{"compound": "amorphous In-Zn oxide (In:Zn = 1:5)", "system": "H on metal at an O vacancy holding one H (charge -1; with two electrons trapped on metals)", "method": "LAK on r2SCAN geometries", "remark": "such values missed their lab check, which had only other elements; a learned potential made the glass; most sites may ionize in a larger cell; some sites include a lasting rearrangement of the glass; most sites are probably less stable than at charge +1", "average absolute value of C_Q(²H) across 19 sites [MHz]": 0.057, "lower end of the range of ²H C_Q magnitudes at 19 sites [MHz]": 0.032, "²H nuclear quadrupole coupling constant C_Q (absolute value, maximum over 19 sites) [MHz]": 0.090, "²H NQCC (C_Q) magnitude scatter (1σ, N = 19 sites) [MHz]": 0.018, "mean absolute value of C_Q(H-2) over the 7 sites bonded to 2 Zn [MHz]": 0.069, "mean absolute value of C_Q(H-2) over the 7 sites bonded to 3 Zn [MHz]": 0.051}
{"compound": "indium gallium oxide (amorphous, 3 In per 1 Ga)", "system": "H on metal at interstitial H (charge -1)", "method": "r²SCAN", "remark": "such values missed their lab check, which had only other elements; a learned potential made the glass; some sites may ionize in a larger cell; some sites aren't minima in HSE06; some sites include a lasting rearrangement of the glass; most sites probably have a lower form", "average absolute value of C_Q(²H) across 34 sites [MHz]": 0.060, "lower end of the range of ²H C_Q magnitudes at 34 sites [MHz]": 0.022, "²H nuclear quadrupole coupling constant C_Q (absolute value, maximum over 34 sites) [MHz]": 0.110, "²H NQCC (C_Q) magnitude scatter (1σ, N = 34 sites) [MHz]": 0.019, "mean absolute value of C_Q(H-2) over the 21 sites bonded to 2 In [MHz]": 0.059, "mean absolute value of C_Q(H-2) over the 7 sites bonded to 1 In plus 1 Ga [MHz]": 0.069}